- C1 N2 V1 Zr2 (#44): DFT (r2SCAN) density of states within about 0.2 eV of the Fermi energy 0.496 states/eV per atom, direction-averaged ωp 4.531 eV, bulk resistivity × MFP, directional mean 10.80 10⁻¹⁶ Ω m²